First-principles data

At the r²SCAN level, Ti<sub>2</sub>ZnGe (titanium zinc germanide) [P4/mmm, tetragonal] (remark: without LO-TO splitting) shows a highest phonon wavenumber at q = 0 (without LO–TO splitting) of 331 1/cm. At the PET-OMAD-S (machine-learned potential) level, Hf<sub>2</sub>GaC (hafnium gallium carbide) [R3m, rhombohedral] (remark: without LO-TO splitting) shows a highest phonon wavenumber at q = 0 (without LO–TO splitting) of 599 1/cm. According to MACE-MPA-0 (machine-learned potential), Hf<sub>2</sub>GaN (hafnium gallium nitride) [R3m, rhombohedral] (remark: without LO-TO splitting) has a highest phonon wavenumber at q = 0 (without LO–TO splitting) of 345 1/cm. According to HSE, intermetallic Y<sub>4</sub>Au<sub>3</sub>Li [P4/mmm, tetragonal] (remark: without LO-TO splitting) has a highest phonon wavenumber at q = 0 (without LO–TO splitting) of 332 1/cm. At the GGA-PBEsol level, intermetallic Hf<sub>2</sub>Sn [I4/mmm, tetragonal] (remark: without LO-TO splitting) shows a highest phonon wavenumber at q = 0 (without LO–TO splitting) of 154 1/cm. According to r²SCAN, Ti<sub>4</sub>N (titanium nitride) [Pm-3m, cubic] (remark: without LO-TO splitting) has a highest phonon wavenumber at q = 0 (without LO–TO splitting) of 593 1/cm. According to HSE, CsKNaSb (cesium potassium sodium antimonide) [P-3m1, trigonal] (-3% uniaxial strain along [11-20]) (remark: without LO-TO splitting) has a highest phonon wavenumber at q = 0 (without LO–TO splitting) of 159 1/cm. According to r²SCAN, In<sub>3</sub>Al<sub>2</sub>P<sub>5</sub> (indium aluminum phosphide) [I-4m2, tetragonal] (+1% biaxial strain in the (001) plane) (remark: without LO-TO splitting) has a highest phonon wavenumber at q = 0 (without LO–TO splitting) of 423 1/cm. According to HSE, MnN [P-62m] (remark: doubtful; without LO-TO splitting) has a highest phonon wavenumber at q = 0 (without LO–TO splitting) of 588 1/cm. At the PET-OMAD-S (machine-learned potential) level, SrPtAs<sub>2</sub> (strontium platinum arsenide) [P2/m, monoclinic] (remark: without LO-TO splitting) shows a highest phonon wavenumber at q = 0 (without LO–TO splitting) of 233 1/cm. At the GGA-PBEsol level, GaAlNP [P3m1, trigonal] (+3% uniaxial strain along [0001]) (remark: without LO-TO splitting) shows a highest phonon wavenumber at q = 0 (without LO–TO splitting) of 620 1/cm. At the GGA-PBEsol level, YAgO<sub>2</sub> (yttrium silver oxide) [P6<sub>3</sub>/mmc, hexagonal] (at 16 GPa) (remark: without LO-TO splitting) shows a highest phonon wavenumber at q = 0 (without LO–TO splitting) of 745 1/cm. According to r²SCAN, Ag4Zn [Immm] (remark: without LO-TO splitting) has a highest phonon wavenumber at q = 0 (without LO–TO splitting) of 158 1/cm. According to r2SCAN+D3(BJ), Li<sub>2</sub>NaTaS<sub>4</sub> (lithium sodium tantalum sulfide) [P-42m, tetragonal] (+4.5% biaxial strain in the (001) plane) (remark: without LO-TO splitting) has a highest phonon wavenumber at q = 0 (without LO–TO splitting) of 441 1/cm. At the HSE level, KHI<sub>2</sub> [I4/mcm, tetragonal] (remark: without LO-TO splitting) shows a highest phonon wavenumber at q = 0 (without LO–TO splitting) of 687 1/cm. At the PET-MAD-S 1.6 (machine-learned potential) level, Zr3CuAl3Si2 [P-62m] (remark: without LO-TO splitting) shows a highest phonon wavenumber at q = 0 (without LO–TO splitting) of 340 1/cm. According to r²SCAN, D019 Ti<sub>3</sub>Sn [P6<sub>3</sub>/mmc, hexagonal] (remark: without LO-TO splitting) has a highest phonon wavenumber at q = 0 (without LO–TO splitting) of 272 1/cm. According to BLYP+D3, fluorine [R-3m, rhombohedral] (remark: without LO-TO splitting) has a highest phonon wavenumber at q = 0 (without LO–TO splitting) of 915 1/cm. At the PET-OMat-S (machine-learned potential) level, intermetallic TaNi [Cmcm, orthorhombic] (remark: without LO-TO splitting) shows a highest phonon wavenumber at q = 0 (without LO–TO splitting) of 271 1/cm. According to SevenNet-l3i5 (machine-learned potential), AlB2-type zirconium diboride [P6/mmm, hexagonal] (-1.6% uniaxial strain along [1-100]) (remark: without LO-TO splitting) has a highest phonon wavenumber at q = 0 (without LO–TO splitting) of 778 1/cm. At the HSE level, intermetallic Fe<sub>7</sub>Pd [Im-3m, cubic] (remark: without LO-TO splitting) shows a highest phonon wavenumber at q = 0 (without LO–TO splitting) of 284 1/cm. According to CHGNet 0.3.0 (machine-learned potential), anti-ThCr2Si2-type Gd<sub>2</sub>BiO<sub>2</sub> (+2% biaxial strain in the (001) plane) (remark: without LO-TO splitting) has a highest phonon wavenumber at q = 0 (without LO–TO splitting) of 420 1/cm. According to HSE, Tl<sub>2</sub>NaInF<sub>6</sub> (thallium sodium indium fluoride) [I4/m, tetragonal] (remark: without LO-TO splitting) has a highest phonon wavenumber at q = 0 (without LO–TO splitting) of 496 1/cm. At the GGA-PBEsol level, CaRhAs (calcium rhodium arsenide) [P-6m2, hexagonal] (remark: without LO-TO splitting) shows a highest phonon wavenumber at q = 0 (without LO–TO splitting) of 265 1/cm.